Q: What does DFT-r2SCAN give for LiSb<sub>3</sub>O<sub>8</sub> (P2<sub>1</sub>/c)?
A: The average electron effective mass is 0.35 m₀.

Q: What does r2SCAN+rVV10 give for C<sub>14</sub>H<sub>22</sub>N<sub>2</sub>NiO<sub>4</sub>S<sub>4</sub> (P-1)?
A: The average electron effective mass is 3.90 m₀.

Q: What does r2SCAN+rVV10 give for C<sub>14</sub>H<sub>32</sub>N<sub>2</sub>O<sub>8</sub>P<sub>2</sub> (P-1)?
A: The average electron effective mass is 3.20 m₀.

Q: What does r2SCAN+rVV10 give for C<sub>14</sub>H<sub>14</sub>CoN<sub>2</sub>O<sub>8</sub> (P-1)?
A: The average electron effective mass is 2.40 m₀.

Task: estimate the r2SCAN+rVV10 result for Cs<sub>4</sub>RbCuSb<sub>2</sub> (cesium rubidium copper antimonide) (R-3m).
Answer: average electron effective mass 0.24 m₀

Q: What does DFT-r2SCAN give for antifluorite Li<sub>2</sub>Se?
A: The average electron effective mass is 0.38 m₀.

Q: What does r2SCAN+rVV10 give for La<sub>2</sub>TeS<sub>2</sub> (Immm)?
A: The average electron effective mass is 0.77 m₀.

Task: estimate the r2SCAN+rVV10 result for In2GaNpCl6 (R3).
Answer: average electron effective mass 15.00 m₀

Task: estimate the r2SCAN+rVV10 result for K2SrZrTe4 (P2/m).
Answer: average electron effective mass 0.56 m₀

Task: estimate the DFT-r2SCAN result for Tl<sub>2</sub>UPuO<sub>6</sub> (thallium uranium plutonium oxide) (Fm-3m).
Answer: average electron effective mass 16.00 m₀

Task: estimate the r2SCAN+U+rVV10 result for RbCoSeCl<sub>6</sub> (P1).
Answer: average electron effective mass 5.50 m₀

Task: estimate the r2SCAN+rVV10 result for C18H14ClN3 (P-1).
Answer: average electron effective mass 26.00 m₀

Q: What does r2SCAN+rVV10 give for LaSAt (R-3m)?
A: The average electron effective mass is 1.40 m₀.

Task: estimate the r2SCAN+rVV10 result for RbCrP<sub>2</sub>Se<sub>2</sub>S<sub>5</sub> (C2).
Answer: average electron effective mass 3.70 m₀

Q: What does r2SCAN+U+rVV10 give for VBr<sub>2</sub> (vanadium bromide) (R-3m)?
A: The average electron effective mass is 2.60 m₀.

Task: estimate the r2SCAN+rVV10 result for intermetallic KYbBi (P4/nmm).
Answer: average electron effective mass 0.61 m₀

Q: What does DFT-r2SCAN give for Na5Li3Ti5O14 (P1)?
A: The average electron effective mass is 6.60 m₀.

Q: What does DFT-r2SCAN give for Cu<sub>2</sub>SiTe<sub>2</sub>Se (Cmc2<sub>1</sub>)?
A: The average electron effective mass is 0.50 m₀.

Task: estimate the DFT-r2SCAN result for Ag<sub>2</sub>Cr<sub>3</sub>TaS<sub>8</sub> (silver chromium tantalum sulfide) (Pmna).
Answer: average electron effective mass 0.71 m₀

Task: estimate the r2SCAN+rVV10 result for Cs<sub>6</sub>Cd<sub>2</sub>O<sub>5</sub> (cesium cadmium oxide) (Cm).
Answer: average electron effective mass 0.46 m₀

Q: What does r2SCAN+rVV10 give for PbIn<sub>2</sub>Br<sub>2</sub>Cl<sub>2</sub> (C2/m)?
A: The average electron effective mass is 0.62 m₀.

Task: estimate the r2SCAN+rVV10 result for Cs2GeSe2S (C2/m).
Answer: average electron effective mass 2.30 m₀

Q: What does DFT-r2SCAN give for AgMn(SeO<sub>4</sub>)<sub>2</sub> (C2/m)?
A: The average electron effective mass is 3.40 m₀.

Q: What does r2SCAN+rVV10 give for Tl<sub>2</sub>TbHoSe<sub>4</sub> (thallium terbium holmium selenide) (P2/m)?
A: The average electron effective mass is 0.85 m₀.